Simulation summary

r²SCAN run on an extra S atom in amorphous WN, in one cell, at the most stable site, with nearby atoms W 2.34, W 2.44, W 2.53 Å away (remark: a learned potential made the glass) finished: QTAIM charge on S = -0.84 e, approx. partial volume V_S = 25.2 Å³, Δr_max over all host atoms (found for N) = 1.37 Å
r²SCAN run on VSi2 (space group P6222, No. 180), interstitial sulfur diffusion, highest-energy saddle for three-dimensional S diffusion, S replacing a Si atom and pushing it out, first shell 2 V, 3 Si finished: net Bader charge of sulfur = -1.68 e, volume of the S atom's Bader basin = 15.4 Å³
r²SCAN run on additional S atom in a-Ti42Si8N50, single cell, lowest-energy site, Ti neighbors at 2.37, 2.48, 2.53 and 2.57 Å (remark: a most stable site has a host atom moved to another place, and a lower one may have been missed; a learned potential made the glass) finished: QTAIM charge on S = -1.24 e, approx. partial volume V_S = 9.4 Å³, Δr_max over all host atoms (found for N) = 2.31 Å
r²SCAN on r²SCAN+rVV10 geometries run on clean Ge(100)-p(2×2) with buckled dimers, S atom (bonded to H and C, and to Ge of the surface) of intact adsorbed BuSH, adsorbate coverage of 0.78 per nm² (remark: less sure, as electrons probably drifted into a level that the hole pulls down) finished: Bader atomic charge q(S) in the core-hole final state, hole charge counted = -0.10 e, gain in QTAIM electron population of the adsorbate due to the core hole (exaggerates the charge transfer) = 0.41
r²SCAN on r²SCAN+rVV10 geometries run on Si(100)-(2×1) with every dimer capped by one NH2 and one H, the NH2 groups aligned on one side of the row, S atom (in F4S, which has no bond to the surface; bonded to 4 F) of reacted SF6 (split into F4S (with no bond to the surface) and 2 × F (on Si)), adsorbate coverage of 0.85 per nm² (remark: other products may be lower; less sure, as electrons probably drifted into a level that the hole pulls down; a charge-transfer final state, so the main line may lie higher) finished: Bader atomic charge q(S) in the core-hole final state, hole charge counted = 2.08 e, gain in QTAIM electron population of the adsorbate due to the core hole (exaggerates the charge transfer) = 0.45
r²SCAN on r²SCAN+rVV10 geometries run on bare Cu2O(111), S atom (in CH3O3S; bonded to 3 O and C; accepting an H bond from O) of reacted MeSO3H (split into CH3O3S (on Cu) and H (on O)), coverage 0.81 per nm² (remark: another termination may be more stable; the surface is metastable, as it has a lower form; includes a rearrangement of the slab; other products may be lower; less sure, as electrons probably drifted into a level that the hole pulls down) finished: Bader atomic charge q(S) in the core-hole final state, hole charge counted = 2.33 e, gain in QTAIM electron population of the adsorbate due to the core hole (exaggerates the charge transfer) = 0.20
r²SCAN on r²SCAN+rVV10 geometries run on bare θ-TaN(0001), ending in Ta, S atom (bonded to 3 Ta of the surface) of reacted EtSH (split into C2H5 (on Ta), S (on Ta) and H (on Ta)), adsorbate coverage of 1.12 per nm² (remark: the surface is metastable, as it has a lower form; other products may be lower) finished: initial-state Bader charge of S (no core hole) = -0.98 e, Bader atomic charge q(S) in the core-hole final state, hole charge counted = -0.70 e, gain in QTAIM electron population of the adsorbate due to the core hole (exaggerates the charge transfer) = 0.74
r²SCAN run on Mo3Si (space group Pm-3n, No. 223), sulfur at an interstitial site (S_i), additional low-energy S_i geometry, neighbours Si ×1 and Mo ×4, nearest pristine-lattice Si site at 1.33 Å finished: net Bader charge of sulfur = -1.45 e, volume of the S atom's Bader basin = 14.3 Å³
r²SCAN on r²SCAN+rVV10 geometries run on α-cristobalite SiO2(101) with 4.9 OCH3 per nm², S atom (in C2H5S; bonded to C, and to C of the surface; accepting an H bond from O) of reacted EtSH (split into C3H8S (with CH3 from the slab, with no bond to the surface) and H (on O)), coverage 0.61 per nm² (remark: other products may be lower) finished: initial-state Bader charge of S (no core hole) = -0.03 e, Bader atomic charge q(S) in the core-hole final state, hole charge counted = 0.00 e, gain in QTAIM electron population of the adsorbate due to the core hole (exaggerates the charge transfer) = 0.53
r²SCAN on r²SCAN+rVV10 geometries run on bare NiSi(010), in the setting Pnma, whose b is the shortest axis, S atom (in C4H9S; bonded to C, and to 2 Si of the surface) of reacted BuSH (split into C4H9S (on Si) and H (on Si)), coverage 0.89 per nm² (remark: the thin slab distorts; the surface is metastable, as it has a lower form; other products may be lower) finished: initial-state Bader charge of S (no core hole) = -0.73 e, Bader atomic charge q(S) in the core-hole final state, hole charge counted = -0.51 e, gain in QTAIM electron population of the adsorbate due to the core hole (exaggerates the charge transfer) = 0.56
r²SCAN on r²SCAN+rVV10 geometries run on F-terminated m-HfO2(-111) (18.3 F nm⁻²), S atom (bonded to H and C, and to Hf of the surface) of intact adsorbed BuSH, adsorbate coverage of 0.76 per nm² (remark: the surface is metastable, as it has a lower form; a bond of the surface opens) finished: initial-state Bader charge of S (no core hole) = -0.05 e, Bader atomic charge q(S) in the core-hole final state, hole charge counted = -0.06 e, gain in QTAIM electron population of the adsorbate due to the core hole (exaggerates the charge transfer) = 0.17
r²SCAN run on WSi2 (space group I4/mmm, No. 139), sulfur at an interstitial site (S_i), energetically preferred site, S with 6 Si and 2 W neighbors finished: net Bader charge of sulfur = -1.66 e, volume of the S atom's Bader basin = 14.5 Å³